DFT results

crystal, case, method, remark, result
"substrate-free ZrO₂ film 4 cation layers thick, cut parallel to the (101) plane of the tetragonal P42/nmc crystal", "bare slab, Miller indices for a 3.6 × 3.6 × 5.2 Å cell", r²SCAN+rVV10, the same calculation in HSE06 missed its lab check; the k-mesh can miss a band edge, "ionisation energy (from the bulk band edge, mean of both faces) 7.60 eV"
substrate-free film comprising 3 (111) cation planes of the cubic HfO₂ crystal (P4̄3m), "unpassivated, symmetry enforced", r²SCAN+rVV10, the same calculation in HSE06 missed its lab check; keeps its phase only while its symmetry is held; the k-mesh can miss a band edge, "ionisation energy (from the bulk band edge, face with the higher vacuum level) 7.73 eV; ionisation energy (from the bulk band edge, face with the lower vacuum level) 7.70 eV"